Formula & Space group & Functional & Remark & ΔH$_{mix}$ relative to AlB$_{2}$N$_{3}$ (Cm) and InB$_{2}$N$_{3}$ (Cm) [meV per atom] \\
\hline
AlInB4N6 & Cm & r2SCAN meta-GGA & doubtful: it includes the strain energy of another functional's geometry & 24.57 \\